Crystal	Method	Valence band offset ΔE_v (positive if lower in TiPtGe) [eV]	Conduction band offset ΔE_c (positive if lower in TiPtGe) [eV]
Cmcm SnSe (010)/F-43m TiPtGe (100) heterostructure	r2SCAN+rVV10 with HSE06 band edges	-0.04	-1.05